We ran r²SCAN on Ir3Tc [P6_3/mmc, hexagonal] and found that its ρ is 19.82 g cm⁻³, its formation energy with respect to competing phases is 23 meV per atom, its atomization energy per atom is 7.06 eV per atom and its total DOS at the Fermi energy is 0.90 per eV per atom.
We ran r²SCAN on Y6CN2 [C2/m] and found that its r2SCAN square-wire resistivity ρ (w = 8 nm, T = 300 K, any SOC correction included) is 46.9 μΩ cm, its Drude momentum relaxation time of electrons at 300 K in r2SCAN, with any spin-orbit coupling correction included is 12.8 fs, its phonon contribution to the resistivity at 77 K from Ziman's formula with the r2SCAN functional and any spin-orbit coupling (SOC) correction is 5.69 μΩ cm, its unscreened plasma frequency (r2SCAN, spin-orbit corrected where applicable) is 2.77 eV, its relative temperature coefficient of the electron-phonon resistivity, d(ln ρ)/dT, at 300 K is 0.398 % per K and its resistivity along the most resistive direction divided by that along the least resistive (r²SCAN, any spin-orbit correction included) is 4.75.
We ran r²SCAN on an orthorhombic CdP2(011) slab (remark: may be polar) and found that its E_surf is 0.7 J/m^2.
When a Zr3N(11-22) slab [P6_322, hexagonal] is calculated with r²SCAN, the E_surf is 2.1 J/m^2.
When ordered GaAs0.75P0.25 [P-43m, cubic] is calculated with PBEsol, with the gap widened to HSE06's, the ion-clamped dielectric constant (Eg increased to the HSE06 value) is 10.6 and the total (electronic + ionic) dielectric constant with the gap shifted to that of HSE06 is 12.6.
When β-InSe is calculated with Boltzmann equation in r²SCAN+rVV10, the fractional contribution of intermode tunnelling to κph at T = 300 K from the phonon Boltzmann equation in r2SCAN is 0.00 %, the κL,max/κL,min (r2SCAN+vdW, 300 K) is 7.2, the smallest principal value of the lattice thermal conductivity tensor at 300 K from the Boltzmann transport equation with r²SCAN is 1.66 W m-1 K-1, the mode-averaged phonon linewidth normalized by frequency at 300 K in r2SCAN with van der Waals corrections is 0.9 % and the BTE-calculated mean phonon thermal conductivity κph at 300 K using the r²SCAN functional is 8.49 W m-1 K-1. Experiment gives InSe (γ, R3m) a thermal conductivity of 10.42 W/(m K) (in the basal plane).
When AlRe [P4/nmm, tetragonal] is calculated with the Boltzmann equation for a metal (on r²SCAN's electron-phonon coupling, with PBEsol's spin-orbit correction), the conduction-electron mean free path at 300 K calculated with r2SCAN plus any correction for spin-orbit interaction is 12.3 nm, the phonon-limited electrical resistivity at 300 K is 42.18 μΩ cm, the r2SCAN square-wire resistivity ρ (w = 8 nm, T = 300 K, any SOC correction included) is 90.4 μΩ cm, the Drude momentum relaxation time of electrons at 300 K in r2SCAN, with any spin-orbit coupling correction included is 30.7 fs, the resistivity along the most resistive direction divided by that along the least resistive (r²SCAN, any spin-orbit correction included) is 1.11 and the phonon-limited resistivity at 300 K along the most conductive direction (r2SCAN, with any spin-orbit correction) is 40.84 μΩ cm.
We ran r²SCAN on Al2Sc4O [I4/mmm, tetragonal] and found that its theoretical Eg is 0.0 eV.